First-principles data

At the PBEsol level, Pb2TeSe [P4/mmm] (remark: doubtful: it includes the strain energy of another functional's geometry) shows an energy of mixing from PbSe and PbTe in the Fm-3m structure of 37.61 meV/atom.